Calculated properties

- La3CSb (P63/mmc), 121Sb Mössbauer spectrum: r²SCAN+rVV10 Sb Mössbauer shift δ (w.r.t. InSb) 1.38 mm/s, quadrupole coupling eQV_zz at the Sb site -1.76 mm/s, EFG V_zz (Sb) 4.01 ×10²¹ V/m², antimony electric field gradient (EFG) asymmetry parameter 0.00
- Sr2YSbO6 (Fm-3m), 121Sb Mössbauer spectrum: r2SCAN Sb Mössbauer shift δ (w.r.t. InSb) 8.79 mm/s, quadrupole coupling eQV_zz at the Sb site 0.00 mm/s
- CsSb₄Cl₁₃ (I4̄, tetragonal), 121Sb Mössbauer spectrum: r²SCAN+rVV10 Sb Mössbauer shift δ (w.r.t. InSb) -6.46 mm/s, quadrupole coupling eQV_zz at the Sb site 10.71 mm/s, EFG V_zz (Sb) -24.4 ×10²¹ V/m², antimony electric field gradient (EFG) asymmetry parameter 0.21
- NiAs-type PtSb (P63/mmc), 121Sb Mössbauer spectrum: r2SCAN Sb Mössbauer shift δ (w.r.t. InSb) -0.70 mm/s, quadrupole coupling eQV_zz at the Sb site -0.62 mm/s, EFG V_zz (Sb) 1.41 ×10²¹ V/m², antimony electric field gradient (EFG) asymmetry parameter 0.00
- MgNi₂Fe₃Sb(PO₄)₆ (P1, triclinic), 121Sb Mössbauer spectrum: r2SCAN Sb Mössbauer shift δ (w.r.t. InSb) 9.29 mm/s, quadrupole coupling eQV_zz at the Sb site 1.77 mm/s, EFG V_zz (Sb) -4.05 ×10²¹ V/m², antimony electric field gradient (EFG) asymmetry parameter 0.35
- KSbO3 (Fd-3m), 121Sb Mössbauer spectrum: r2SCAN Sb Mössbauer shift δ (w.r.t. InSb) 8.52 mm/s, quadrupole coupling eQV_zz at the Sb site 1.02 mm/s, EFG V_zz (Sb) -2.32 ×10²¹ V/m², antimony electric field gradient (EFG) asymmetry parameter 0.00
- PtInSb (F4̄3m, cubic), 121Sb Mössbauer spectrum: r2SCAN Sb Mössbauer shift δ (w.r.t. InSb) -1.04 mm/s, quadrupole coupling eQV_zz at the Sb site 0.00 mm/s
- FrSnSb (P6₃mc, hexagonal), 121Sb Mössbauer spectrum: r²SCAN+rVV10 Sb Mössbauer shift δ (w.r.t. InSb) -0.39 mm/s, quadrupole coupling eQV_zz at the Sb site 6.31 mm/s, EFG V_zz (Sb) -14.4 ×10²¹ V/m², antimony electric field gradient (EFG) asymmetry parameter 0.00
- B₆Sb (R3̄m, rhombohedral), 121Sb Mössbauer spectrum: r2SCAN Sb Mössbauer shift δ (w.r.t. InSb) 2.06 mm/s, quadrupole coupling eQV_zz at the Sb site -9.26 mm/s, EFG V_zz (Sb) 21.1 ×10²¹ V/m², antimony electric field gradient (EFG) asymmetry parameter 0.00
- ZrCuGeSb (P4/nmm, tetragonal), 121Sb Mössbauer spectrum: r2SCAN Sb Mössbauer shift δ (w.r.t. InSb) 1.88 mm/s, quadrupole coupling eQV_zz at the Sb site -5.64 mm/s, EFG V_zz (Sb) 12.9 ×10²¹ V/m², antimony electric field gradient (EFG) asymmetry parameter 0.00
- ordered SrPt₃Sb₀.₅As₀.₅ (Pmmn, orthorhombic), 121Sb Mössbauer spectrum: r2SCAN Sb Mössbauer shift δ (w.r.t. InSb) 2.49 mm/s, quadrupole coupling eQV_zz at the Sb site 3.74 mm/s, EFG V_zz (Sb) -8.53 ×10²¹ V/m², antimony electric field gradient (EFG) asymmetry parameter 0.56
- SbAs₂P (P4mm, tetragonal), 121Sb Mössbauer spectrum: r2SCAN Sb Mössbauer shift δ (w.r.t. InSb) -3.61 mm/s, quadrupole coupling eQV_zz at the Sb site 3.57 mm/s, EFG V_zz (Sb) -8.14 ×10²¹ V/m², antimony electric field gradient (EFG) asymmetry parameter 0.00
- Sc₄Sb₃ (I4̄3d, cubic), 121Sb Mössbauer spectrum: r2SCAN Sb Mössbauer shift δ (w.r.t. InSb) 1.61 mm/s, quadrupole coupling eQV_zz at the Sb site -2.09 mm/s, EFG V_zz (Sb) 4.76 ×10²¹ V/m², antimony electric field gradient (EFG) asymmetry parameter 0.00
- cobalt sulfoantimonide (Pca2₁, orthorhombic), 121Sb Mössbauer spectrum: r2SCAN Sb Mössbauer shift δ (w.r.t. InSb) -0.63 mm/s, quadrupole coupling eQV_zz at the Sb site -16.17 mm/s, EFG V_zz (Sb) 36.9 ×10²¹ V/m², antimony electric field gradient (EFG) asymmetry parameter 0.06
- GaGeSb (R3̄m, rhombohedral), 121Sb Mössbauer spectrum: r²SCAN+rVV10 Sb Mössbauer shift δ (w.r.t. InSb) 0.64 mm/s, quadrupole coupling eQV_zz at the Sb site -9.08 mm/s, EFG V_zz (Sb) 20.7 ×10²¹ V/m², antimony electric field gradient (EFG) asymmetry parameter 0.00
- Y₄SbTe₃ (Cmmm, orthorhombic), 121Sb Mössbauer spectrum: r²SCAN+rVV10 Sb Mössbauer shift δ (w.r.t. InSb) 1.77 mm/s, quadrupole coupling eQV_zz at the Sb site 0.43 mm/s, EFG V_zz (Sb) -0.97 ×10²¹ V/m², antimony electric field gradient (EFG) asymmetry parameter 0.25